Q: What does HSE06 on r2SCAN geometries give for an O atom (neighbours Ga at 1.78 Å (which has 3 O), Zn at 1.94 Å (5 O), Zn at 2.03 Å (5 O); 3.08 Å from the defect) at an O vacancy holding one H (charge 0; as H on metal; the missing O was bonded to 1 In and 2 Ga; nearest metals Ga at 1.7 Å, In at 2.2 Å, Ga at 2.9 Å, Ga at 3.2 Å and Ga at 3.6 Å) in amorphous In-Ga-Zn oxide (In:Ga:Zn = 1:4:1) (remark: not checked against measurements; a learned potential made the glass; it may ionize in a larger cell; this form is never the stable one in HSE06)?
A: The A_iso(¹⁷O) is -42.7 MHz, the smallest-magnitude principal component of the oxygen-17 hyperfine interaction is -25.5 MHz, the principal ¹⁷O hyperfine coupling constant of intermediate magnitude is -25.9 MHz and the ¹⁷O hyperfine tensor eigenvalue of greatest magnitude is -76.8 MHz.